Computed values

formula & system & functional & remark & result \\
\hline
amorphous SiO2 with 4.1 OH per nm² & band of the bend of CH bonded to two C (mixed with the C-C stretch of CH bonded to two C; the highest in wavenumber of 6 such; one mode per cell) at the reacting site after the step O-H* + SiPh(OMe)3 → O-SiPh(OMe)2* + MeOH, 1.5 nm² cell & r²SCAN+rVV10 & such values missed their lab check in r2SCAN+rVV10; one small patch, and a learned potential made the glass; the product may have lower forms & wave number (harmonic) 1512 1/cm; ω$_{harm}$ (D in place of H) 1376 1/cm \\
Si(110) with adsorbed H covering the rest of the surface & band of the Si-H stretch of SiH bonded to three Si (3 modes per cell) at the reacting site before the step SiHCl3(g) → SiHCl2* + Cl* (at two bonded surface atoms (bare Si and bare Si)), lateral cell size 1.3 nm² & r²SCAN+rVV10 & - & intensity-weighted mean harmonic frequency 2149 1/cm; anharmonic wavenumber ν̃_anh (Morse approximation) 2070 1/cm; ω$_{harm}$ (D in place of H) 1546 1/cm \\